| Compound | Space group | Case | Method | Remark | Result |
|---|---|---|---|---|---|
| monoclinic HfO2 | P21/c | interstitial Ni, net spin 1 μB at charge -1 and 0 μB at charge -2 | hybrid DFT (HSE06) | one charge is never the lowest (negative U); a lower electronic state was found; one vibration describes it poorly; the host also self-traps holes; such barriers missed their lab check, and real ones can be far lower | Marcus barrier for hole capture in charge state -2 2.07 eV |
| wurtzite aluminum nitride | - | Pt on the Al site (Pt_Al), net spin moment: 1 μB for charge +2, 2 μB for charge +1 | hybrid DFT (HSE06) | such barriers missed their lab check, and real ones can be far lower | Marcus barrier for hole capture in charge state +1 0.00 eV |
| zincblende zinc sulfide | - | Ag on the Zn site (Ag_Zn), net spin moment: 1 μB for charge 0, 0 μB for charge -1 | hybrid DFT (HSE06) | such barriers missed their lab check, and real ones can be far lower | Marcus barrier for hole capture in charge state -1 0.13 eV |
| zincblende silicon carbide | - | Pt on the Si site (Pt_Si), net spin moment: 1 μB for charge +1, 2 μB for charge 0 | DD-r2SCAN | the spin is unsure; the carrier changes its orbital on the way; such barriers missed their lab check, and real ones can be far lower | activation barrier for capture of an electron at charge +1, Marcus model 0.81 eV; Marcus barrier for hole capture in charge state 0 0.92 eV |
| zincblende Si0.5Ge0.5 | - | Sb–vacancy complex (Sb_Si–v_Si), ordered alloy, total magnetic moment 1 μB for q = 0 and 2 μB for q = -1 | HISS | the same atoms are lower as another defect; the spin is unsure; other motions may carry the capture; such barriers missed their lab check, and real ones can be far lower | Marcus barrier for hole capture in charge state -1 0.40 eV |
| beta-gallium oxide | - | Re on the Ga site (Re_Ga), 4-fold O-coordinated Ga site, mean distance 1.84 Å, total magnetic moment 0 μB for q = +4 and 1 μB for q = +3, metastable configuration for q = +3 | HISS | one vibration describes it poorly; such barriers missed their lab check, and real ones can be far lower | activation barrier for capture of an electron at charge +4, Marcus model 0.87 eV |
| HfZrO4 | Pc | Sb on Hf's site, net spin 0 μB at charge -3 and 1 μB at charge -4, in a metastable form at charge -4 | DFT (r2SCAN) | one charge is never the lowest (negative U); the same atoms are lower as another defect; one charge would lose its carrier to a band; the host also self-traps holes; from an extrapolated curve; such barriers missed their lab check, and real ones can be far lower | Marcus barrier for hole capture in charge state -4 2.26 eV |
| alpha-germanium | - | vacancy–Li complex (v_Ge–Li_i), net spin moment: 2 μB for charge -1, 1 μB for charge -2 | DFT (r2SCAN) | the spin is unsure; depends on the cell's size; the carrier changes its orbital on the way; less sure for a partly filled level; such barriers missed their lab check, and real ones can be far lower | activation barrier for capture of an electron at charge -1, Marcus model 0.22 eV; Marcus barrier for hole capture in charge state -2 0.35 eV |